DFT results

| compound | space group | system | functional | remark | result |
|---|---|---|---|---|---|
| amorphous InGaZnO4 (cooled at 3 K/ps) | - | Ga atom (with a share of the trapped electrons; neighbours O at 1.85, 1.88 and 1.96 Å; nearest metal In at 2.64 Å; 2.63 Å from the defect) at interstitial H (charge -1; as a hydroxyl; nearest metals Ga at 2.4 Å, Zn at 2.6 Å, Ga at 2.6 Å, In at 2.7 Å and In at 2.9 Å) | LAK on r²SCAN geometries | such values missed their lab check; a learned potential made the glass; metals trap two of the electrons, and in HSE06 such forms are almost never as stable as charge +1; includes a lasting rearrangement of the glass | ⁷¹Ga quadrupole coupling constant (C_Q) 23.6 MHz; electric field gradient asymmetry parameter 0.75 |
| Al in place of one Nb atom in the top plane of the Nb(110) surface | - | - | BEEF-vdW on rescaled rev-vdW-DF2 geometries | the same calculation in rev-vdW-DF2 missed its lab check on pure metals | substitution energy of Al for Nb relative to bulk Al and bulk Nb -0.94 eV; energy of segregation from the corresponding site 4.6 Å deep to this site (negative if favorable) -0.24 eV |
| monoclinic ScAl<sub>7</sub>N<sub>8</sub> | Cm | B<sub>i</sub>, ordered phase of the alloy | r²SCAN with HSE06 band edges | a lower state may be missing; a charge may not be stable; a further charge may be stable | lowest stable charge state q -3 e |
| the reaction SiCl2CH2CHCH2* → CH2CHCH2* + SiCl2* on Ni/Si-terminated NiSi(111) | - | - | RPBE//rev-vdW-DF2 | not checked against measurements | reaction energy with each species adsorbed separately -0.52 eV |
| MoCl<sub>5</sub>* → MoCl<sub>4</sub>* + Cl* on Mo(110) precovered with 10.7 H/nm² | - | slab cell with a surface area of 1.12 nm² | optB88-vdW//rev-vdW-DF2 | the same calculation in rev-vdW-DF2 missed its lab check on clean surfaces' barriers; the layer rearranges into a higher form than its reference, and a lower one may exist; an adsorbed state may be short-lived; it may split as it lands; a ligand has nearly left the adsorbed molecule; the saddle has no imaginary mode on a rigid slab | intrinsic activation energy of the surface step, from the adsorbed reactant 0.02 eV |
| intact O<sub>2</sub> molecule in the interstitial space of amorphous In–Ga–Zn oxide (In/Ga/Zn = 1/4/1) | - | at the edge of a void, where it stays an S = 1 O<sub>2</sub> molecule at net charge 0, one O with no metal neighbor and the other attached to In at 2.62 Å | HSE06 (relaxed in HSE06) | a learned potential made the glass; not checked against measurements, and a related check on crystals missed; one site in one model; includes a lasting rearrangement of the glass | effective correlation energy U_eff 0.43 eV |
| polar orthorhombic (Pca21) ZrO2 with Gd on 6.25% of the cation sites and compensating vacancies on 1.56% of the O sites | - | (111) film at 0% biaxial strain, one quasi-random Zr30Gd2O63 cell, single domain, axis 1 the long one and 3 along the polarization as counted from fluorite | DFT-PBEsol | not checked against measurements | second-order elastic constant C11 343 GPa; second-order elastic constant C22 366 GPa; second-order elastic constant C33 370 GPa; second-order elastic constant C23 130 GPa; second-order elastic constant C13 115 GPa; second-order elastic constant C12 144 GPa |
| In-Ga-Zn oxide (amorphous, 2:2:1 metal atomic ratio) | - | Zn atom (bonded to 4 O; to 3 O without the defect; 2.43 Å from the defect) at interstitial H (charge +1; as a hydroxyl; nearest metals Zn at 2.4 Å, Zn at 2.4 Å, In at 2.7 Å, In at 3.4 Å and Ga at 3.5 Å) | DFT-r2SCAN | not checked against measurements; a learned potential made the glass; without the cell's charged background, about 0.2 eV higher per unit of positive charge; with the core hole its sign may differ | initial-state zinc 1s core-electron binding energy minus its mean value in the film without defects 0.23 eV; change in the atom's initial-state Zn 1s binding energy on introducing the defect 0.13 eV |
| gas-phase electron-impact dissociative ionization e + In(SiCl<sub>3</sub>)Cl<sub>2</sub> → In(SiCl<sub>3</sub>)Cl⁺ + Cl + 2e | - | - | B2GP-PLYP-D3(BJ)//ωB97X-D3(BJ) | not checked against measurements | thermochemical reaction threshold ΔE(0 K) 10.78 eV |
| NH2 adsorbed on aminated monoclinic HfO2(001), with 3.8 bridging NH2 and 3.8 bridging OH per nm² | - | undissociated, 0.95 molecules/nm² | rev-vdW-DF2//r²SCAN+rVV10 | not checked against measurements; the surface is metastable, as it has a lower form | adsorption energy E<sub>ads</sub> (negative = exothermic) -1.14 eV |
| monoclinic TaF<sub>5</sub> | C2/m | - | optB88-vdW//rev-vdW-DF2 | not checked against measurements; has imaginary modes | Gibbs energy of formation, harmonic approximation, 200 °C, F<sub>2</sub> pressure 1 bar, from solid Ta -3.052 eV per atom; Gibbs energy of formation, harmonic approximation, 300 °C, F<sub>2</sub> pressure 1 bar, from solid Ta -2.989 eV per atom; Gibbs energy of formation, harmonic approximation, 400 °C, F<sub>2</sub> pressure 1 bar, from solid Ta -2.927 eV per atom |
| substrate-free ZrO<sub>2</sub> film 6 cation layers thick, cut parallel to the (110) plane of the tetragonal P42/nmc crystal | - | reference cell for hkl: 3.6 × 3.6 × 5.2 Å, adsorbate loading per face: 1 H<sub>2</sub>O per 26 Å² | one-shot HSE06 on r²SCAN+rVV10 orbitals and geometries | not checked against measurements; it may have no barrier to the lower form; only metastable | E<sub>form</sub> from bulk monoclinic P21/c and free molecular H<sub>2</sub>O at 0 K 312.6 meV per cation |
| m-phase Hf<sub>0.5</sub>Zr<sub>0.5</sub>O<sub>2</sub> (P21/c) with a cerium content of 6.25% of all cations | - | σ = 0, single SQS configuration, Hf<sub>15</sub>Zr<sub>15</sub>Ce<sub>2</sub>O<sub>64</sub> | DFT-HSE06 | not checked against measurements | one third of the trace of the optical dielectric tensor 4.45 |
| a-SiO<sub>2</sub> surface at a coverage of 4.1 OH/nm² | - | gain peak (mostly the N-C stretch of CH3 bonded to N) in the infrared difference spectrum (after less before, reacting groups only, field normal to the surface, 20 cm-1 line width) of the step O-H* + Hf(NEtMe)4 → O-Hf(NEtMe)3* + HNEtMe, 1.5 nm² per periodic cell | r²SCAN+rVV10 | not checked against measurements; one small patch, and a learned potential made the glass; the product may have lower forms | IR intensity gained per cell (single-line equivalent at equal height) 26 km/mol |
| rock-salt LaBi | - | geometry optimized at the r²SCAN level | LAK | without dispersion, so weakly bound layers or chains may lie too far apart; its Fermi surface is small, so slight doping could change this greatly | v<sub>F</sub> (Fermi-surface average) 5.04 ×10⁵ m/s |
| 4H-SiC | - | Fe<sub>i</sub>, 4H polytype, charge -1, spin 1/2, about C1 symmetry, nucleus: C with 4 Si at 1.80 to 2.03 Å and 1 Fe at 1.98 Å, 1.98 Å from the atom with the most spin | DFT-HSE06 | - | smallest-magnitude principal value of the ¹³C hyperfine tensor 3.67 MHz; ¹³C hyperfine principal value A<sub>2</sub> (intermediate in magnitude) -6.80 MHz; largest-magnitude principal value of the ¹³C hyperfine tensor -11.5 MHz; core-polarization contribution to the ¹³C isotropic hyperfine coupling constant -6.02 MHz |
| gaseous HfCl4(NH3) | - | name: amminetetrachlorohafnium | ωB97X-D3(BJ) | - | E<sub>ZPE</sub> 1.197 eV |
| gas-phase reaction Rh(acac)3 + H2 → RhH(acac)2 + Hacac | - | acac: acetylacetonato | transition-state theory on ωB97M-V//PBE0-D3(BJ) | not checked against measurements; oxidative addition wasn't searched | log10(k<sub>obs</sub>/s⁻¹) under pseudo-first-order conditions, 100 Pa co-reactant, 200 °C -12.1; log10(k<sub>obs</sub>/s⁻¹) under pseudo-first-order conditions, 100 Pa co-reactant, 300 °C -9.0; log10(k<sub>obs</sub>/s⁻¹) under pseudo-first-order conditions, 100 Pa co-reactant, 400 °C -6.8 |
| cleavage of the Si–C bond in Si(CH<sub>2</sub>SiH<sub>3</sub>)F<sub>2</sub>-CH<sub>2</sub>SiH<sub>3</sub> (model cluster for SiC or SiCO) by aqueous F⁻ | - | with 3 extra explicit water molecules and 1 M etchant, via an associative route | r²SCAN-D4/SMD//B3LYP-D4 | this method missed its lab check; B3LYP-D4 and ωB97M-V disagree, so the saddle may be misplaced | Gibbs free energy of activation ΔG‡ at 25 °C for the greatest climb from the reactants or any previously reached minimum 146.2 kJ mol⁻¹; log10 of the per-bond transition state theory rate in s⁻¹ at 25 °C in 1 M etchant -12.8 |
| one Cd atom on free-standing pristine monolayer 1T-PtSe2 | - | at the transition state for passing through | r²SCAN+rVV10 | - | out-of-plane distance from the center plane of the sheet 1.54 Å; Bader charge on the Cd atom 0.68 e; Hirshfeld-partitioned spin magnetization on Cd 0.01 μB; total magnetization 2 μB; shortest Cd-Se distance 2.56 Å; shortest Cd-Pt distance 2.68 Å |
| gallium interstitial in amorphous InGaZnO<sub>4</sub> | - | net charge +3, mean of per-cell minimum-energy sites | DFT-r2SCAN | a learned potential made the glass | Bader charge on the Ga atom 1.93 e; total magnetization 0 μB |
| adsorbed HfCl<sub>4</sub> on clean TiN(100) | - | undissociated, 0.86 molecules/nm² | vdW-DF2 | the same calculation in r2SCAN+rVV10 missed its lab check | adsorption energy E<sub>ads</sub> (negative = exothermic) -2.63 eV |
| amorphous Si3N4 with 4.3 NH2 and 4.3 NH per nm² | - | reaction [C5H7O2]* + RuCpEt(CO)2 → [C5H7O2]Ru(C5H5)Et(CO)* + CO (RuCpEt(CO)2 = dicarbonyl(cyclopentadienyl)(ethyl)ruthenium) at a full inhibitor layer of acetylacetone (enol) (bound by Hacac + NH2* → C5H7O2* + NH3; 3.4 per nm²), less one molecule per cell,, 1.16 nm² cell | ωB97M-V//r²SCAN+rVV10 | not checked against measurements; an unconfirmed saddle; its edge-sharing tetrahedra may be unusually reactive; one patch of a glass that a learned potential made; the slab has a lower form | transition-state energy referenced to the reactants at infinite separation 1.37 eV; activation barrier from the adsorbed state 2.30 eV |
| gaseous IrMeCl | - | name: chloro(methyl)iridium | ωB97M-V//ωB97X-D3(BJ) | not checked against measurements; unsure, as CCSD(T) disagrees; includes a large, rough spin-orbit shift; a ground state's spin is unsure | adiabatic electron affinity including structural rearrangement of the anion 2.24 eV |